[HSE06] monoclinic hafnium oxide, interstitial Mn, minimum-energy geometry along the jump path (remark: not checked against measurements): V_rel (q = +2, E_F = VBM) = 7.0 Å³, ΔV_rel (q = +2, E_F = E_C) = 7.1 Å³